r²SCAN+rVV10 run on ThTe (Pm-3m), (210) surface finished: work function Φ = 3.42 eV
r²SCAN run on hexagonal AcGaSi(112̄0) (P6̄m2, hexagonal) finished: work function Φ = 3.51 eV